First-principles data

A S_N center in WN2 (tungsten dinitride) in Fd-3m, cubic was studied in r2SCAN with HSE06 band edges (remark: further charges may be stable), where its (+/0) level relative to the valence band maximum equals 1.37 eV and its (+/0) level's depth below the conduction band minimum equals 0.00 eV.